Formula	Symmetry	System	Functional	Remark	Density of states within about 0.4 eV of the Fermi level [states/eV per atom]
CoMnNi₃Pd₃	P4mm, no. 99	-	r²SCAN	doubtful	0.762
Se₇TaTeW₃	P3m1, no. 156	tungsten-site molybdenum (site 1 of 3), Mo doping level: 16.7%	DFT-LDA	doubtful: the cells may be in different spin or electronic states, so their differences needn't come from the stated change	0.266
Zr2Nb5C3	R-3m	-	SG4	-	0.793
In5NAs3Sb	R3m	Se substituting for Sb, 1 in 4	r2SCAN+SOC	-	0.074